Calculated properties

Formula	Space group	Theory	Result
CrF6MnNa	P-31c	PBE	computed band gap 1.8 eV
LaLiO4V	P4/nmm	r²SCAN+U	density 5.31 g/cm³; energy above competing phases 69 meV/atom